Calculated properties

- β-N$_{4}$Si$_{3}$ (P6$_{3}$/m), V$_\text{N}$–Mg$_\text{Si}$ center, charge -1, Cs symmetry: RPBE at r2SCAN's lattice ⟨d(Mg–N)⟩ over 3 N neighbors of the defect Mg 1.948 angstrom